{"compound": "Ti6CO2", "space_group": "P-31m", "method": "MACE-MPA-0 (machine-learned potential)", "bulk modulus B_0 [GPa]": 207}
{"compound": "IrIn2", "space_group": "I4/mcm", "method": "PET-OMat-S (machine-learned potential)", "bulk modulus B_0 [GPa]": 87}
{"compound": "ordered Ge0.25Si0.75", "space_group": "P-6m2", "method": "PBEsol", "bulk modulus B_0 [GPa]": 88}
{"compound": "BaRh2O6", "space_group": "P-31m", "method": "r2SCAN", "bulk modulus B_0 [GPa]": 94}